Calculated properties

optPBE-vdW predicts that orthorhombic RhSnPb intermetallic (#64) (1 + 1 superlattice) (remark: doubtful: it includes the strain energy of another functional's geometry) has an E_f of -0.17 eV atom⁻¹.
SCAN predicts that rhombohedral V4Cr intermetallic (#166) has a mean density of states in a window of roughly ±0.4 eV centred on EF of 1.292 states/eV per atom.
RPA@r2SCAN predicts that TiV2MoN2 (Imm2) has an E_f of -0.81 eV atom⁻¹.
HSE06 predicts that LuLa3O (Pm-3m) has a theoretical E_gap of 0.00 eV.
r2SCAN gives LaAlY2Ag4 (P4/nmm) (2 + 2 superlattice) a cell volume per atom of 22.8 Å³/atom.
HSE06 predicts that monoclinic CdGeSSeSn2Te2 (#6) (2 + 2 superlattice) (remark: doubtful: it includes the strain energy of another functional's geometry) has an E_f of -0.28 eV atom⁻¹.
r2SCAN predicts that K6OSeS (P-3m1) (2 + 2 superlattice) has a crystallographic density Dx of 2.415 g/cc, an average nearest-neighbor distance of 2.729 Å, a lattice parameter a of 7.298 Å, a c lattice constant of 10.78 Å, a mean interatomic distance between selenium and its 12 nearest neighbouring atoms of 3.512 Å and a mean interatomic distance between sulfur and its 12 nearest neighbouring atoms of 3.483 Å.
HSE06 gives BaSrSe4Te2 (P-4) (1 + 1 superlattice) a theoretical E_gap of 1.84 eV.
r2SCAN+SOC predicts that orthorhombic Ta3Ti3WIr5 intermetallic (#35) (1 + 1 superlattice) (remark: doubtful: it includes the strain energy of another functional's geometry) has an E_f of -0.65 eV atom⁻¹.
TM predicts that hexagonal SSeTi2 (#187) (2 + 2 superlattice) has a theoretical E_gap of 0.00 eV.
HSE06 gives YPdAsP (P4/nmm) (remark: doubtful: it includes the strain energy of another functional's geometry) an E_f of -1.04 eV atom⁻¹.
PBEsol predicts that tetragonal CaGe2N2Sr (#99) (1 + 1 superlattice) has a mean density of states in a window of roughly ±0.4 eV centred on EF of 0.178 states/eV per atom, a Voigt–Reuss–Hill shear modulus of 46.35 GPa, a VRH-averaged elastic modulus E of 116.5 GPa, a maximum zone-centre vibrational frequency of the computational cell of 727.4 cm^-1, a Poisson's ratio νH in the Hill approximation of 0.257 and a longitudinal wave speed cL in a polycrystal of 5.356 km/s.
MVS gives orthorhombic CCuInTbY (#47) (1 + 1 superlattice) a mean density of states in a window of roughly ±0.4 eV centred on EF of 0.855 states/eV per atom, a spin polarization ratio near the Fermi energy of -27.61 % and a maximum atom-resolved spin moment of 6.015 μB.
PBEsol gives LaAu4Ag (F-43m) a mean density of states in a window of roughly ±0.4 eV centred on EF of 0.493 states/eV per atom.
r2SCAN-L predicts that trigonal C2CrMo2N2Ti (#164) (2 + 2 superlattice) has a total magnetic moment per atom of 0.11 μ_B/atom.
PBEsol predicts that V5Pd (P4/mmm) has a cell volume per atom of 13.3 Å³/atom.
PET-OMat-S (machine-learned potential) predicts that orthorhombic nickel palladium silicide Ni2Pd2Si (#65) (3 + 3 superlattice) has a cell volume per atom of 13.7 Å³/atom.
r2SCAN predicts that trigonal yttrium platinum lead germanide Y2Pt4PbGe (#164) (1 + 1 superlattice) has a mean density of states in a window of roughly ±0.4 eV centred on EF of 0.424 states/eV per atom.
PBEsol predicts that tetragonal Fe3Pt4Ni intermetallic (#139) has a mean density of states in a window of roughly ±0.4 eV centred on EF of 0.907 states/eV per atom, a spin polarization ratio near the Fermi energy of -34.67 %, a maximum atom-resolved spin moment of 3.065 μB, a magnetocrystalline anisotropy energy (MAE, easy axis positive) of 0.989 meV/atom, a MCA energy density (+ easy axis, − easy plane) of 11.93 MJ/m³ and an orbital magnetic moment of the most magnetic element of 0.073 μB.
PET-OMAD-S (machine-learned potential) predicts that triclinic AlLaSeTe (#1) (2 + 2 superlattice) has a bulk modulus of 52 GPa.
MS-PBEl gives tetragonal CoGe4La2PdSi2 (#99) (1 + 1 superlattice) a theoretical E_gap of 0.00 eV.
r2SCAN gives TaNbRu2Co2Pt2 (Pmmm) (1 + 1 superlattice) a mean interatomic distance between tantalum and its 12 nearest neighbouring atoms of 2.704 Å.
LAK gives B19 IrW a mean density of states in a window of roughly ±0.4 eV centred on EF of 0.595 states/eV per atom.
r2SCAN predicts that SrAuZn (Pnma) has an E_f of -0.61 eV atom⁻¹.